Computed values

| Formula | Space group | Functional | Result |
|---|---|---|---|
| cubic HfMoMn₄ | No. 216 | r2SCAN | electric field gradient Vzz at Hf 4.78 ×10²¹ V/m²; asymmetry parameter η of the Hf EFG tensor 0.56; magnitude of CQ(Hf) 390 MHz; highest zero-field quadrupole resonance frequency of the Hf nuclei 80.8 MHz; electric field gradient Vzz at Mo -1.27 ×10²¹ V/m²; asymmetry parameter η of the Mo EFG tensor 0.83 |
| Cs3BaPb2Br9 | P-3m1 | r2SCAN+rVV10 | electric field gradient Vzz at Ba -6.74 ×10²¹ V/m²; asymmetry parameter η of the Ba EFG tensor 0.00; magnitude of CQ(Ba) 38.5 MHz; highest zero-field quadrupole resonance frequency of the Ba nuclei 19.2 MHz; electric field gradient Vzz at Pb 0.25 ×10²¹ V/m²; asymmetry parameter η of the Pb EFG tensor 0.00 |
| hexagonal DyCo₆Ge₆ | No. 191 | r2SCAN | electric field gradient Vzz at Co -1.95 ×10²¹ V/m²; asymmetry parameter η of the Co EFG tensor 0.28; magnitude of CQ(Co) 19.8 MHz; highest zero-field quadrupole resonance frequency of the Co nuclei 4.21 MHz |
| Mg12Pd6Ga | R-3 | r2SCAN | electric field gradient Vzz at Pd 5.99 ×10²¹ V/m²; asymmetry parameter η of the Pd EFG tensor 0.33; magnitude of CQ(Pd) 95.5 MHz; highest zero-field quadrupole resonance frequency of the Pd nuclei 28.1 MHz; electric field gradient Vzz at Ga 0.33 ×10²¹ V/m²; asymmetry parameter η of the Ga EFG tensor 0.00 |
| ZrCo4Zn | F-43m | r2SCAN | electric field gradient Vzz at Zr 0.00 ×10²¹ V/m²; electric field gradient Vzz at Co -3.98 ×10²¹ V/m²; asymmetry parameter η of the Co EFG tensor 0.00; magnitude of CQ(Co) 40.4 MHz; highest zero-field quadrupole resonance frequency of the Co nuclei 8.65 MHz; electric field gradient Vzz at Zn 0.00 ×10²¹ V/m² |
| tetragonal Ca₃Cu₂V₃O₁₂ | No. 142 | r2SCAN+U | electric field gradient Vzz at Cu 12.1 ×10²¹ V/m²; asymmetry parameter η of the Cu EFG tensor 0.82; magnitude of CQ(Cu) 64.5 MHz; highest zero-field quadrupole resonance frequency of the Cu nuclei 35.7 MHz |
| trigonal TlCaMnBr₆ | No. 147 | r2SCAN+U+rVV10 | electric field gradient Vzz at Ca 0.67 ×10²¹ V/m²; asymmetry parameter η of the Ca EFG tensor 0.00; magnitude of CQ(Ca) 0.659 MHz; highest zero-field quadrupole resonance frequency of the Ca nuclei 0.141 MHz; electric field gradient Vzz at Mn 1.69 ×10²¹ V/m²; asymmetry parameter η of the Mn EFG tensor 0.00 |
| LiCuMgS2 | Pccm | r2SCAN | electric field gradient Vzz at Li 0.044 ×10²¹ V/m²; asymmetry parameter η of the Li EFG tensor 0.77; magnitude of CQ(Li) 0.042 MHz; highest zero-field quadrupole resonance frequency of the Li nuclei 0.023 MHz; electric field gradient Vzz at Cu -12.6 ×10²¹ V/m²; asymmetry parameter η of the Cu EFG tensor 0.26 |